Computed values

Compound	Theory	Remark	Activation enthalpy at 298 K (from separated reactants, triplet path) [kJ/mol]
gas-phase oxidative addition RhCp + H2O → RhHCp(OH)	PW6B95-D3(BJ)//ωB97X-D3(BJ)	the same calculation in ωB97M-V missed its lab check on activation energies	48.4